Simulation summary

C7H4BrN3O2 (P2_1/c, #14) by r²SCAN+rVV10 => electrons per atom (filled shells, N 2p) 3.1, band centre from the valence band top (filled shells, N 2p) -5.68 eV, electrons per atom (filled shells, Br 4p) 5.0, band centre from the valence band top (filled shells, Br 4p) -2.89 eV
La5SbS4 (I4/mmm, #139) by r²SCAN+rVV10 => electrons per atom (filled shells, La 5d) 2.1, electrons per atom (filled shells, La 4f) 0.2, band centre from the Fermi level (filled shells, La 4f) -2.27 eV, electrons per atom (filled shells, Sb 5s) 1.4, band centre from the Fermi level (filled shells, Sb 5s) -9.28 eV, electrons per atom (filled shells, Sb 5p) 3.5
NaPaSe2S (Cmcm) by r²SCAN+rVV10 => electrons per atom (filled shells, Pa 6d) 2.8, electrons per atom (filled shells, Pa 5f) 1.7, band centre from the valence band top (filled shells, Pa 5f) -1.19 eV, electrons per atom (filled shells, Se 4p) 4.4, band centre from the valence band top (filled shells, Se 4p) -1.65 eV, electrons per atom (filled shells, S 3p) 4.5
RhBa2TeO6 (R-3m, #166) by r²SCAN => electrons per atom (filled shells, Te 5p) 1.4, band centre from the valence band top (filled shells, Te 5p) -7.43 eV, electrons per atom (filled shells, O 2p) 5.0, band centre from the valence band top (filled shells, O 2p) -4.50 eV
SrYCuSe3 (Cmcm) by r²SCAN => electrons per atom (filled shells, Y 4d) 1.9, electrons per atom (filled shells, Cu 3d) 9.8, band centre from the valence band top (filled shells, Cu 3d) -1.86 eV, electrons per atom (filled shells, Se 4p) 5.0, band centre from the valence band top (filled shells, Se 4p) -2.78 eV
Rb2AgCu2F7 (I4/mmm) by r²SCAN+U => electrons per atom (filled shells, F 2p) 5.8, band centre from the valence band top (filled shells, F 2p) -3.47 eV
orthorhombic LaBO3 by r²SCAN => electrons per atom (filled shells, O 2p) 4.8, band centre from the valence band top (filled shells, O 2p) -2.24 eV
InCu2Pt5Ca2 (P4/mbm, #127) by r²SCAN => electrons per atom (filled shells, Pt 5d) 9.2, band centre from the Fermi level (filled shells, Pt 5d) -3.05 eV, electrons per atom (filled shells, Cu 3d) 9.8, band centre from the Fermi level (filled shells, Cu 3d) -2.92 eV, electrons per atom (filled shells, In 5s) 1.3, band centre from the Fermi level (filled shells, In 5s) -6.11 eV
TiY3Rb3S8 (R-3m, #166) by r²SCAN+rVV10 => electrons per atom (filled shells, Rb 4p) 6.0, band centre from the valence band top (filled shells, Rb 4p) -10.26 eV, electrons per atom (filled shells, Y 4d) 1.8, electrons per atom (filled shells, Ti 3d) 2.5, electrons per atom (filled shells, S 3p) 4.9, band centre from the valence band top (filled shells, S 3p) -1.70 eV
Pb3Si2O7 (R-3c, #167) by r²SCAN => electrons per atom (filled shells, Pb 6s) 1.8, band centre from the valence band top (filled shells, Pb 6s) -5.87 eV, electrons per atom (filled shells, Pb 6p) 1.0, band centre from the valence band top (filled shells, Pb 6p) -3.40 eV, electrons per atom (filled shells, Si 3p) 0.9, band centre from the valence band top (filled shells, Si 3p) -4.87 eV
Au2InTe (P4/mmm) by r²SCAN => electrons per atom (filled shells, Au 5d) 9.6, band centre from the Fermi level (filled shells, Au 5d) -4.64 eV, electrons per atom (filled shells, In 5s) 1.6, band centre from the Fermi level (filled shells, In 5s) -4.99 eV, electrons per atom (filled shells, In 5p) 1.8, band centre from the Fermi level (filled shells, In 5p) -3.68 eV
C16H11Cl4CsO6 (P-1, #2) by r²SCAN+rVV10 => electrons per atom (filled shells, O 2p) 4.5, band centre from the valence band top (filled shells, O 2p) -3.88 eV, electrons per atom (filled shells, Cl 3p) 5.1, band centre from the valence band top (filled shells, Cl 3p) -3.37 eV
BiSnPt2 (Pmmn, #59) by r²SCAN => electrons per atom (filled shells, Bi 6s) 1.9, band centre from the Fermi level (filled shells, Bi 6s) -11.11 eV, electrons per atom (filled shells, Bi 6p) 3.1, band centre from the Fermi level (filled shells, Bi 6p) -3.66 eV
SnRuNiMg (F-43m, #216) by r²SCAN => electrons per atom (filled shells, Ni 3d) 9.0, band centre from the Fermi level (filled shells, Ni 3d) -2.09 eV, electrons per atom (filled shells, Ru 4d) 7.9, band centre from the Fermi level (filled shells, Ru 4d) -2.25 eV, electrons per atom (filled shells, Sn 5s) 1.4, band centre from the Fermi level (filled shells, Sn 5s) -8.81 eV
C7H11ClN2OS (C2) by r²SCAN+rVV10 => electrons per atom (filled shells, C 2p) 2.7, band centre from the valence band top (filled shells, C 2p) -5.55 eV, electrons per atom (filled shells, H 1s) 0.6, band centre from the valence band top (filled shells, H 1s) -5.80 eV, electrons per atom (filled shells, O 2p) 4.8, band centre from the valence band top (filled shells, O 2p) -3.53 eV
Sn4SF6 (Cmc2_1, #36) by r²SCAN+rVV10 => electrons per atom (filled shells, Sn 5s) 1.7, band centre from the valence band top (filled shells, Sn 5s) -4.42 eV, electrons per atom (filled shells, Sn 5p) 1.0, band centre from the valence band top (filled shells, Sn 5p) -3.55 eV, electrons per atom (filled shells, S 3p) 4.7, band centre from the valence band top (filled shells, S 3p) -1.98 eV
Au2Sb3 (R-3m) by r²SCAN => electrons per atom (filled shells, Au 5d) 9.6, band centre from the Fermi level (filled shells, Au 5d) -4.85 eV, electrons per atom (filled shells, Sb 5s) 1.8, band centre from the Fermi level (filled shells, Sb 5s) -9.21 eV, electrons per atom (filled shells, Sb 5p) 3.3, band centre from the Fermi level (filled shells, Sb 5p) -3.32 eV
Al4PdLa (Pmma, #51) by r²SCAN => electrons per atom (filled shells, Al 3p) 2.0, band centre from the Fermi level (filled shells, Al 3p) -3.55 eV
Au2PtMg (P4/mmm, #123) by r²SCAN => electrons per atom (filled shells, Pt 5d) 9.3, band centre from the Fermi level (filled shells, Pt 5d) -2.95 eV, electrons per atom (filled shells, Au 5d) 9.7, band centre from the Fermi level (filled shells, Au 5d) -4.88 eV
GaMnNd3S7 (P6_3, #173) by r²SCAN => electrons per atom (filled shells, Nd 5d) 1.8, electrons per atom (filled shells, Mn 3d) 5.3, band centre from the valence band top (filled shells, Mn 3d) -2.68 eV, electrons per atom (filled shells, Ga 4s) 0.9, band centre from the valence band top (filled shells, Ga 4s) -8.09 eV, electrons per atom (filled shells, Ga 4p) 1.7
Sc3Hf3FeAs2 (P-62m) by r²SCAN => electrons per atom (filled shells, Sc 3d) 1.8, band centre from the Fermi level (filled shells, Sc 3d) -1.69 eV, electrons per atom (filled shells, Hf 5d) 3.1, band centre from the Fermi level (filled shells, Hf 5d) -1.90 eV, electrons per atom (filled shells, Fe 3d) 6.8, band centre from the Fermi level (filled shells, Fe 3d) -2.41 eV
Sr2Pd4Ge3Bi (P-4m2) by r²SCAN => electrons per atom (filled shells, Pd 4d) 9.4, band centre from the Fermi level (filled shells, Pd 4d) -3.35 eV, electrons per atom (filled shells, Ge 4s) 1.6, band centre from the Fermi level (filled shells, Ge 4s) -8.62 eV, electrons per atom (filled shells, Ge 4p) 3.0, band centre from the Fermi level (filled shells, Ge 4p) -3.00 eV
LaInAs (P4/nmm) by r²SCAN+rVV10 => electrons per atom (filled shells, As 4s) 1.5, band centre from the Fermi level (filled shells, As 4s) -10.89 eV, electrons per atom (filled shells, As 4p) 3.7, band centre from the Fermi level (filled shells, As 4p) -2.78 eV
UScBa2O6 (Fm-3m, #225) by r²SCAN+U => electrons per atom (filled shells, U 5f) 2.6, band centre from the valence band top (filled shells, U 5f) -1.67 eV, electrons per atom (filled shells, O 2p) 4.9, band centre from the valence band top (filled shells, O 2p) -2.90 eV